{"formula": "amorphous InGaZnO₄", "case": "Zn atom (neighbours O at 1.85, 1.93, 2.00 and 2.11 Å; nearest metal Ga at 2.74 Å; 2.32 Å from the defect) at interstitial H (charge +1; as a hydroxyl; nearest metals Zn at 2.3 Å, In at 2.5 Å, In at 2.6 Å, Ga at 2.8 Å and Zn at 3.0 Å)", "xc": "r²SCAN", "remark": "not checked against measurements; a learned potential made the glass; without the cell's charged background, about 0.2 eV higher per unit of positive charge; with the core hole its sign may differ", "initial-state Zn 1s binding-energy shift (relative to its element's mean in the defect-free film) [eV]": 0.19, "initial-state Zn 1s binding-energy shift (relative to the same atom without the defect) [eV]": 0.47}